According to HSE06, the zirconium-nitrogen pair (Zr_Si–N_O) in low quartz (SiO₂) (charge +2, spin 1/2, about C1 symmetry, nucleus: N with 1 O at 1.32 Å, 1 Si at 1.79 Å and 1 Zr at 2.17 Å, part of the defect and with the most spin) has an isotropic hyperfine parameter A_iso of ¹⁴N of 29.9 MHz, a nitrogen-14 anisotropic hyperfine parameter (A∥ − a)/2 of 31.7 MHz, a ¹⁴N nuclear quadrupole coupling constant of -5.58 MHz, an asymmetry parameter η of 0.69, a Voronoi spin population of the atom of 0.615 electrons and a s-orbital spin population in the atom's PAW sphere of 0.018 electrons.
According to r2SCAN, one helium atom introduced into the amorphous MoN structure (averaged over the simulated samples) (remark: not checked against measurements; a learned potential made the glass) has a zero-point correction to the solution energy at the most stable site (from He gas) of 0.09 eV.
At the ωB97X-D3(BJ) level, the gas-phase conversion of HfH(CH₃O)₃ to HfH₂(CH₃O)₂ via protonolysis by H₂ with release of CH₃OH shows an activation entropy at 298 K and 1 bar relative to the separated reactants on the singlet surface of -113.2 J/(mol K) and a change in zero-point energy on going from the free reactants to the singlet transition state of 10.8 kJ/mol.
At the PBEsol on r2SCAN+rVV10 geometries level, a shorted capacitor of wurtzite Zn0.67Mg0.33O (0001) between V-ended VN(111) electrodes (8 cation planes thick, ordered alloy with zigzag chains of the rarer cation, rock-salt VN strained to fit the film, single domain) (remark: the same calculation in HSE06 missed its lab check; an electrode reconstructed; an interface reacted; carriers spilled into the film in r2SCAN+rVV10, so barriers and fields reflect a pinned band edge, not the interface) shows an electron SBH at the interface on the tail side of the polarization vector of -1.22 eV, an n-type Schottky barrier with polarisation pointing towards the interface of 0.11 eV, a Schottky barrier for holes ΦBp (P away from the contact) of 2.81 eV and a p-type SBH (polarization into the interface) of 1.48 eV.
According to transition-state theory on r2SCAN+rVV10, a single Ru adatom at a B step (with a triangular microfacet) of Ag(111) (remark: this method missed its lab check on barriers; the adatom is metastable, as it's lower once it enters or rearranges the surface) has a hopping rate per path along the step edge, at its foot, at 25 °C of 30000 s⁻¹, a hopping rate per path along the step edge, at its foot, at 100 °C of 1.1e+06 s⁻¹, a hopping rate per path along the step edge, at its foot, at 250 °C of 7.3e+07 s⁻¹ and a hopping rate per path along the step edge, at its foot, at 400 °C of 7.3e+08 s⁻¹.
At the CCSD(T)//ωB97X-D3(BJ) level, the abstraction MoF₅(g) + SiCl₃(g) → MoF₄(g) + SiCl₃F(g) (remark: the same calculation in ωB97M-V missed its lab check on transition metals' reaction enthalpies) shows a ΔH_rxn at 298 K of -261.7 kJ/mol.
According to r2SCAN on PBEsol geometries, the amorphous phase of LaSi₂ (quenched from the melt) (remark: a learned potential made the glass) has an approximate La contribution to the projected density of states at the Fermi level of 62 % and an approximate Si contribution to the projected density of states at the Fermi level of 38 %.
According to PBEsol on r2SCAN+rVV10 geometries, a free-standing (100) film of 6 cation layers cut from polar orthorhombic (Pca21) Hf0.5Zr0.5O2 (polar axis c, Hf and Zr in alternate planes, 1×2 cell, bare, doped with 1 Ba for Hf and 1 O vacancy per 51 Å² cell, dopants in the middle layers) (remark: not checked against measurements; its sign can depend on which middle layer the dopants took) has a doping-induced shift in the vacuum-level offset (high-E_vac side minus low-E_vac side, as assigned before doping) of -0.78 eV.
At the PBE0-D3(BJ)//ωB97X-D3(BJ) level, gaseous Cr(C2H4)(CO)5 (name: pentacarbonyl(ethylene)chromium) (remark: not checked against measurements) shows an adiabatic electron affinity EA_ad (anion fragments into a weakly bound complex) of 1.15 eV and a vertical photodetachment energy of the anion (loosely associated fragments) of 2.53 eV.
According to dielectric-dependent range-separated hybrid r2SCAN, vanadium on Mo's site beside O on Se's site in free-standing monolayer 2H-MoSe2 (remark: a charge is only barely stable) has a most stable charge state for EF at midgap of -1 e, a most positive stable charge state of 1 e and a q_min (stable charge states) of -1 e.
According to HSE06 ΔSCF on r2SCAN+rVV10 geometries, a C atom (in C12H33HfN4; bonded to 2 H, N and C; C-N 1.45 Å, C-C 1.52 Å; one of 3 alike) of reacted Hf(NEtMe)4 (turned into C12H33HfN4 (with H from the slab, on O)) on non-crystalline HfO₂ carrying 6.7 OH per nm² of surface (surface coverage 0.42 nm⁻²) (remark: not checked against measurements; one small patch, and a learned potential made the glass; other products may be lower) has a C 1s BE shift from C with 2 H, N and C as bonded neighbors in TEMAH vapor of -0.90 eV.
According to r2SCAN, an extra Bi atom in amorphous Ta50C25N25 (relaxed from the largest voids, mean over sites) (remark: a learned potential made the glass) has a QB(Bi), relaxed site of -0.25 e, a volume of the Bader basin of Bi at its resting site of 24.0 Å3, a local magnetic moment of Bi in the relaxed position of 0 μB and a nearest-neighbour distance from Bi at its equilibrium position of 2.50 angstrom.
At the r2SCAN molecular dynamics level, the recoil ejection of AlCl from the surface of surface obtained by adding 3.1 Cl atoms per nm² to bare Al(100) (kick along the outward normal to the group fragment of 1 Al and 1 Cl as a whole, which has 1 Al-Al and 2 Al-Cl bonds to the surface and whose Al lies 1.87 Å below the highest atom, 1.27 nm² cell at 0 K, one trajectory after a recoil of 5.009 eV) shows a kinetic energy of the fragment of 1 Al and 1 Cl along the normal (at 14.4 fs) of 4.32 eV, a kinetic energy of the fragment of 1 Al and 1 Cl along the normal (at 28.84 fs) of 3.09 eV, a kinetic energy of the fragment of 1 Al and 1 Cl along the normal (at 48.31 fs) of 1.78 eV, a kinetic energy of the fragment of 1 Al and 1 Cl along the normal (at 69.93 fs) of 0.95 eV, a kinetic energy of the fragment of 1 Al and 1 Cl along the normal (at 108.89 fs) of 0.35 eV and a kinetic energy of the fragment of 1 Al and 1 Cl along the normal (at 175.11 fs) of 0.11 eV.
According to optB88-vdW on rev-vdW-DF2 geometries, an ordered monolayer of the carboxylic acid C12H22O2 (R-COOH → RCOO* + ½ H2, R = undec-10-enyl) on bare Au(111) (4.58 molecules per nm², 1 per cell) (remark: this kind of calculation missed its lab check; such changes were mostly too negative; noisy by about 0.05 eV; without the herringbone reconstruction) has a coating-induced work function change of -0.56 eV.
According to r2SCAN, a Si vacancy near the SiO₂/relaxed Si₀.₅Ge₀.₅(001) interface (4.9 angstroms inside the Si₀.₅Ge₀.₅ from interface 2, at a site with 2 Ge and 2 Si bonds) (remark: one site in one model; one charge is only metastable; not converged with the cell's size; the same calculation in HSE06 missed its lab check) has a thermodynamic charge-state transition energy (+1/0) from the valence band top of Si₀.₅Ge₀.₅ of -0.32 eV.
At the LAK on r2SCAN geometries level, an O atom (bonded to 2 Ga and 1 Zn; 3.84 Å from the defect) at interstitial H (charge +1; as a hydroxyl; nearest metals Zn at 2.3 Å, Zn at 2.4 Å, Zn at 2.8 Å, Zn at 2.9 Å and In at 2.9 Å) in amorphous oxide with a metal composition of In:Ga:Zn = 1:3:6 (remark: such values missed their lab check; a learned potential made the glass) shows a ¹⁷O C_Q of 4.81 MHz.
According to r2SCAN+rVV10//rev-vdW-DF2, SiH₂I coadsorbed with a pre-existing Cp adlayer (1.9 per nm²) on Co/Si-terminated CoSi(100) (slab cell with a surface area of 1.56 nm²) (remark: the same calculation in rev-vdW-DF2 missed its lab check on clean surfaces; the slab's lower magnetic state isn't used; the clean surface's cell may differ in width) has a coverage-induced change in adsorption energy from the clean surface (positive if weaker) of 0.13 eV.
At the LAK on r2SCAN geometries level, an O atom (of a hydroxyl; neighbours Ga at 1.94 Å (which has 5 O), In at 2.31 Å (4 O), In at 2.52 Å (6 O); H at 0.992 Å; 0.99 Å from the defect) at interstitial H (charge -1; as a hydroxyl; nearest metals Ga at 2.5 Å, In at 2.7 Å, In at 2.9 Å, In at 2.9 Å and In at 2.9 Å) in amorphous oxide with a metal composition of In:Ga:Zn = 10:1:1 (remark: such values missed their lab check; a learned potential made the glass; metals trap two of the electrons, and in HSE06 such forms are almost never as stable as charge +1) shows a ¹⁷O C_Q of -5.13 MHz and an electric field gradient asymmetry parameter of 0.63.
At the LDA on rescaled PBEsol geometries level, the open step along [11-2] on the (111) surface of NiSi₂ (fluorite phase, stoichiometric step one trilayer high, modelled on the unreconstructed (597) vicinal surface with 13.3 Å wide terraces capped by a full Si–Ni–Si trilayer, edge termination favoured by PBEsol at midpoint chemical potentials, minimum coordination 5 at Si) (remark: the same calculation in r2SCAN+rVV10 missed its lab check) shows a step formation energy E_step per unit cell along the step of 1163 meV and a ledge energy per unit length of 177.0 meV/Å.
According to r2SCAN on HSE06 geometries, the vacancy-magnesium pair (Va_O–Mg_Hf) in HfZrO₄ in Pc (polar orthorhombic phase, Hf and Zr in alternate (001) planes, charge -1, spin 1/2, on the O site with 2 Hf and 1 Zr at a mean 2.11 Å, about C1 symmetry, nucleus: Zr with 7 O at 2.04 to 2.28 Å, 3.54 Å from the atom with the most spin) (remark: the isotropic part lacks core polarization; in a test radical the isotropic part was over 25% off the all-electron value) has an axial hyperfine parameter b of ⁹¹Zr (defined by A∥ = a + 2b) of -0.61 MHz.
At the r2SCAN+rVV10//rev-vdW-DF2 level, Ir(acac)3 adsorbed on Ir(211) precovered with 5.5 NH per nm² (1.82 nm² cell, acac: acetylacetonate) (remark: the same calculation in rev-vdW-DF2 missed its lab check on clean surfaces; the layer rearranges into a higher form than its reference, and a lower one may exist; the search may have missed a lower arrangement of the layer) shows a binding energy to the surface (negative if bound) of -2.04 eV and a coverage-induced change in adsorption energy from the clean surface (positive if weaker) of 1.95 eV.
At the binary-encounter-Bethe (BEB) theory on Hartree-Fock orbitals with an ωB97M-V threshold level, gaseous TeF4 (name: tellurium tetrafluoride) (remark: this method missed its lab check) shows a maximum total electron-impact ionization cross section of 6.96 Å².
At the PBEsol ΔSCF on r2SCAN+rVV10 geometries level, a surface O atom (bonded to H and Zr; 0.4 Å above the adsorbate-free surface's top heavy atom) beside intact adsorbed SiMe3(OMe) on ZrO₂(1̄11) (monoclinic, hydroxylated, bridging OH at 4.5 nm⁻²) (surface coverage 0.75 nm⁻²) (remark: its lab check passed, but had no case like this; a bond of the surface opens) shows a BE(O 1s) relative to E_vac of the surface prior to adsorption (single-line experimental calibration) of 535.39 eV and a ΔEB(O 1s) relative to the substrate line of 0.56 eV.
At the r2SCAN+rVV10 level, the reaction Hf-O + NH3 → Hf-NH2 + H-O of one molecule with one Hf-O bond in amorphous Hf2Si2O5N2 (at one 2.33 Å bond picked as typical, with the attacked Hf bonded to 5 O and 2 N, and the leaving O to 1 Si and 2 Hf at angles of 87° and 108° to the bond, in the product) (remark: a learned potential made the glass; other bonds change too; the attacked bond doesn't fully break) shows a q_Bader(attacked Hf) of 2.55 e, a partial charge (Bader) on the leaving O of -1.46 e, a QTAIM charge of the molecule's N atom of -1.42 e and a Bader charge on the transferred H atom of 0.66 e.